DFT results

AlN (aluminium nitride), B_Al–C_N center, charge +2, spin 1/2, about Cs symmetry, nucleus: N with 4 Al at 1.86 to 1.93 Å, 3.32 Å from the atom with the most spin, mean of 2 alike by PBEsol on HSE06 geometries (remark: the sign means little, as η is near 1) => CQ(¹⁴N) 0.45 MHz